Computed values

We ran r2SCAN on Zn2GaMg (C2/m, no. 12) and found that its mean bond length at the Mg site for 12-fold coordination is 2.867 Å.